r2SCAN predicts that (Sc,Ta)-codoped ZrO₂ in the non-polar Pbcn phase, with Sc on 12.5% and Ta on 12.5% of cation sites (zero stress, one Zr₂₄Sc₄Ta₄O₆₄ special quasirandom structure (SQS)) (remark: not checked against measurements) has a total energy relative to the ferroelectric orthorhombic phase (Pca21) of 28.9 meV per formula unit.